{"formula": "CaAgVO4", "sg": "Cmcm, #63", "xc": "DFT-r2SCAN", "ε∞ (r2SCAN)": 4.08}
{"formula": "CdIn4I2Br4", "sg": "P4/mnc, #128", "xc": "DFT-r2SCAN", "ε∞ (r2SCAN)": 6.63}
{"formula": "CaGa2SiO6", "sg": "P-1, #2", "xc": "DFT-r2SCAN", "ε∞ (r2SCAN)": 3.30}
{"formula": "NaLi2InP2", "sg": "I-42d, #122", "xc": "DFT-r2SCAN", "ε∞ (r2SCAN)": 7.31}
{"formula": "Al2UO6", "sg": "P-31m, #162", "xc": "DFT-r2SCAN", "ε∞ (r2SCAN)": 4.95}
{"formula": "LiSnBr3", "sg": "R3c, #161", "xc": "DFT-r2SCAN", "ε∞ (r2SCAN)": 4.36}
{"formula": "Ac2ThO4Te", "sg": "P4/mmm", "xc": "DFT-r2SCAN", "ε∞ (r2SCAN)": 5.37}
{"formula": "BaYCuSe3", "sg": "Cmcm", "xc": "DFT-r2SCAN", "ε∞ (r2SCAN)": 6.77}
{"formula": "Mg2Al2Se5", "sg": "P-3m1, #164", "xc": "DFT-r2SCAN", "ε∞ (r2SCAN)": 5.37}
{"formula": "Cd(SCN)2", "sg": "C2/m", "xc": "DFT-r2SCAN", "ε∞ (r2SCAN)": 3.32}
{"formula": "LuSbO4", "sg": "I41/a, #88", "xc": "DFT-r2SCAN", "ε∞ (r2SCAN)": 4.24}
{"formula": "K2SiSb2", "sg": "Ibam", "xc": "DFT-r2SCAN", "ε∞ (r2SCAN)": 7.05}
{"formula": "K5SbS4Cl2", "sg": "Amm2, #38", "xc": "DFT-r2SCAN", "ε∞ (r2SCAN)": 2.90}
{"formula": "WSeBr4", "sg": "I4, #79", "xc": "DFT-r2SCAN", "ε∞ (r2SCAN)": 5.05}
{"formula": "CsTaB2O6", "sg": "Pmn21, #31", "xc": "DFT-r2SCAN", "ε∞ (r2SCAN)": 3.21}
{"formula": "matlockite (PbClF)", "sg": "P4/nmm", "xc": "DFT-r2SCAN", "ε∞ (r2SCAN)": 4.29}
{"formula": "Ba2NF", "sg": "R-3m, #166", "xc": "DFT-r2SCAN", "ε∞ (r2SCAN)": 4.88}
{"formula": "BaAgP", "sg": "P63/mmc", "xc": "DFT-r2SCAN", "ε∞ (r2SCAN)": 10.77}
{"formula": "KNaTl2Cl6", "sg": "R3, #146", "xc": "DFT-r2SCAN", "ε∞ (r2SCAN)": 3.25}
{"formula": "K3BaHTe2", "sg": "I4mm, #107", "xc": "DFT-r2SCAN", "ε∞ (r2SCAN)": 4.06}
{"formula": "SbSBr", "sg": "Pnma", "xc": "DFT-r2SCAN", "ε∞ (r2SCAN)": 7.53}
{"formula": "AgScS2", "sg": "P-421m, #113", "xc": "DFT-r2SCAN", "ε∞ (r2SCAN)": 9.20}
{"formula": "Tl2CaO2", "sg": "R-3m, #166", "xc": "DFT-r2SCAN", "ε∞ (r2SCAN)": 6.70}
{"formula": "Cd5(BO3)3F", "sg": "Cm, #8", "xc": "DFT-r2SCAN", "ε∞ (r2SCAN)": 3.42}
{"formula": "CaMgSi", "sg": "F-43m, #216", "xc": "DFT-r2SCAN", "ε∞ (r2SCAN)": 10.94}
{"formula": "Li2BaGeO4", "sg": "I-42m, #121", "xc": "DFT-r2SCAN", "ε∞ (r2SCAN)": 3.18}
{"formula": "PbBrCl3", "sg": "P21/m", "xc": "DFT-r2SCAN", "ε∞ (r2SCAN)": 4.30}
{"formula": "RbBr2", "sg": "C2/m", "xc": "DFT-r2SCAN", "ε∞ (r2SCAN)": 3.40}
{"formula": "CsIBr2", "sg": "R-3m, #166", "xc": "DFT-r2SCAN", "ε∞ (r2SCAN)": 3.73}
{"formula": "K3Ag3As2", "sg": "R-3m, #166", "xc": "DFT-r2SCAN", "ε∞ (r2SCAN)": 7.45}
{"formula": "K2Hg3Se4", "sg": "Ibam, #72", "xc": "DFT-r2SCAN", "ε∞ (r2SCAN)": 5.79}
{"formula": "Cs4MgBr6", "sg": "P4/mnc, #128", "xc": "DFT-r2SCAN", "ε∞ (r2SCAN)": 2.61}